Calculated properties

| crystal | space group | case | functional | remark | result |
|---|---|---|---|---|---|
| CdLi₂Ge | Fm3̄m, #225 | geometry optimized at the r²SCAN level | LAK | the lattice has imaginary phonons at 295 K in one or more functionals | ρ₀λ product (constant mean free path approximation) 12.7 ×10⁻¹⁶ Ω m² |
| 4H-SiC | P63mc | N on C's site next to O on C's site, 4H polytype, charge 0, spin 1/2, on the hexagonal site of C and the quasi-cubic site of C, about Cs symmetry, nucleus: C with 4 Si at 1.87 Å, 1.87 Å from the atom with the most spin, mean of 2 alike | r2SCAN on HSE06 geometries | this charge is never the stable one | net spin within the atom's Voronoi cell 0.036 electrons |
| a Si dangling bond (backed by two O and one Si) near the interface of SiO2 on Si(111) | - | 1.4 Å into the amorphous SiO2 from interface 1, total charge 0, reaction: Si• + NH3 → Si-NH2 + H | LC-ωPBE | one path at one site in one model; the released atom ends up bonded, not free; an end point may not be fully relaxed; the path dips below its end; not checked against measurements | formation energy of the final state from the neutral dangling bond and gas-phase NH₃ -0.61 eV |
| Ta(CH₃O)₄N* on the N-terminated ε-TaN(101̄1) surface | - | - | RPBE//rev-vdW-DF2 | the same calculation in rev-vdW-DF2 missed its lab check | reaction energy of formation from solid tantalum and the gases CH₄, H₂O, NH₃ and H₂ -0.05 eV |